Calculated properties

Crystal & System & Method & Remark & Length of the shortest molybdenum–molybdenum bond [Å] & Largest bond length d(Mo–Mo) [Å] & Mo–Zn(ads) bond length [Å] & Mo–C(ads) bond length [Å] \\
\hline
bare Mo(110) & surface Mo atom (bonded to 10 Mo, and to Zn and C of the adsorbate; 0.1 Å above the adsorbate-free surface's top heavy atom) beside intact adsorbed ZnMe2, coverage 0.89 per nm² & r2SCAN+rVV10 & at best metastable, as a reacted form is lower & 2.72 & 3.25 & 2.59 & 2.69 \\